crystal & system & method & remark & Hf 4f7/2 relative binding energy (substrate line set to zero) [eV] \\
\hline
clean amorphous HfO₂ surface & surface Hf atom (bonded to 5 O, and to O of the adsorbate; 1.9 Å below the adsorbate-free surface's top heavy atom) beside reacted H2O (split into OH (on Hf) and H (on O)), surface concentration Γ = 0.84 nm⁻² & PBEsol ΔSCF on r²SCAN+rVV10 geometries & its lab check passed, but had no case like this; one small patch, and a learned potential made the glass; other products may be lower; less sure for a transition metal in a compound & -0.10 \\